BeCdGeO4 (I-4) was studied in MS0, where its atomic volume equals 12 Å³ per atom.

Within DFT (r2SCAN), Rb$_2$KTlI$_4$ (P2/m) (+1.2% [100] uniaxial strain) is found to have an atomic volume of 48 Å³ per atom.

Ta$_2$Mo$_3$Ni (R$\bar{3}$m) was studied in PET-OMat-S (machine-learned potential), where its atomic volume equals 16 Å³ per atom.

Within SCAN0, GaAlPAs (R3m) is found to have an atomic volume of 21 Å³ per atom.